Simulation summary

With DD-r2SCAN, we obtain for interstitial Ir in monoclinic HfO2 (space group P21/c) (net spin 1 μB at charge +4 and 0 μB at charge +3) (remark: an unsure charge correction; such values missed their lab check) a relaxation energy (charge +4, from the geometry of charge +3) of 0.87 eV, a Huang Rhys factor (charge +4, from the geometry of charge +3) of 19, an effective phonon energy (charge +4, along the +4/+3 configuration coordinate) of 39 meV, a relaxation energy (charge +3, from the geometry of charge +4) of 0.89 eV, a Huang Rhys factor (charge +3, from the geometry of charge +4) of 19 and an effective phonon energy (charge +3, along the +4/+3 configuration coordinate) of 38 meV.